Computed values

Formula; System; Functional; Remark; Harmonic frequency [cm-1]; Harmonic frequency ω of the deuterated analog (D for H) [cm-1]
SiO2(101) (α-cristobalite, 4.9 single silanols/nm²); band of the Mo-O stretch of O bonded to Mo (one mode per cell) at the reacting site after the step O-MoOCl3* + NH3 → O-MoOCl2(NH2)* + HCl (earlier: MoOCl4 binds at O-H and loses Cl as HCl), cell area 1.6 nm²; r2SCAN+rVV10; "such values missed their lab check in r2SCAN+rVV10; the product may have lower forms"; 1065; 1064